Within r2SCAN meta-GGA, BeO with 41.7% cation-site Mg doping in the layered-hexagonal (h-BN-type) phase, layers held planar (fully relaxed, single Be₂₈Mg₂₀O₄₈ SQS) (remark: not checked against measurements) is found to have a lattice constant a of 3.053 Å and a lattice constant c of 4.436 Å.
Within r2SCAN+rVV10, planar-constrained hexagonal h-Al₀.₇₅Sc₀.₂₅N with 8.33% of the cations replaced by Mg and 8.33% by Ti (fully relaxed, single Al₂₈Sc₁₂Ti₄Mg₄N₄₈ SQS) (remark: not checked against measurements) is found to have a lattice constant a of 3.430 Å and a lattice constant c of 4.280 Å.
Within DFT (PBEsol), cubic rocksalt (B1) GaN with lithium and tantalum substituting 16.7% and 16.7% of the cations, respectively (fully relaxed, single Ga₃₂Li₈Ta₈N₄₈ SQS) (remark: not checked against measurements) is found to have a lattice constant a of 4.274 Å.
Within DFT-LDA, rock salt AlN with Be on 25% of the cation sites and Hf on 25% of the cation sites (stress-free, one quasi-random Al24Be12Hf12N48 cell) (remark: not checked against measurements) is found to have a lattice constant a of 4.177 Å.
rock salt Al0.75Sc0.25N with Mg on 8.33% of the cation sites and Zr on 8.33% of the cation sites (stress-free, one quasi-random Al28Sc12Zr4Mg4N48 cell) was studied in DFT-LDA (remark: not checked against measurements), where its lattice constant a equals 4.214 Å.
Within r2SCAN+rVV10, cubic zinc-blende GaN with 4.17% of the cations substituted by Ca and 4.17% by Ge (fully relaxed, single Ga₄₄Ca₂Ge₂N₄₈ SQS) (remark: not checked against measurements) is found to have a lattice constant a of 4.517 Å.
rock-salt MgO with 1 Cd for Mg in 16 formula units (stress-free, space group Im-3m, pseudocubic axes a ≤ b ≤ c) was studied in DFT-LDA (remark: not checked against measurements), where its lattice constant a equals 4.202 Å, its lattice constant b equals 4.202 Å, its lattice constant c equals 4.202 Å and its volume per formula unit equals 18.55 Å³.
zinc blende Al0.67Sc0.33N with P on 2.08% of the anion sites (stress-free, one quasi-random Al32Sc16PN47 cell) was studied in DFT (PBEsol) (remark: not checked against measurements), where its lattice constant a equals 4.553 Å.
cubic zinc-blende AlN with 25% of the cations substituted by Mg and 8.33% by W (fully relaxed, single Al₃₂Mg₁₂W₄N₄₈ SQS) was studied in r2SCAN meta-GGA (remark: not checked against measurements), where its lattice constant a equals 4.487 Å.
layered hexagonal (held flat) ZnO with Zr on 4.17% of the cation sites and compensating vacancies on 4.17% of the cation sites (stress-free, one quasi-random Zn44Zr2O48 cell) was studied in DFT-LDA (remark: not checked against measurements), where its lattice constant a equals 3.383 Å and its lattice constant c equals 4.429 Å.
Within HSE06 hybrid DFT, Be-Hf co-doped wurtzite GaN with 16.7% Be and 16.7% Hf on the cation sites (fully relaxed, single Ga₃₂Be₈Hf₈N₄₈ SQS) (remark: not checked against measurements) is found to have a lattice constant a of 3.210 Å and a lattice constant c of 5.074 Å.
Within DFT-LDA, Si-alloyed polar Pca2₁ Hf₀.₇₅Zr₀.₂₅O₂ with Si on 3.12% of cation sites (fully relaxed, single Hf₂₃Zr₈SiO₆₄ SQS) (remark: not checked against measurements) is found to have a lattice constant a of 5.199 Å, a lattice constant b of 4.972 Å and a lattice constant c of 4.994 Å.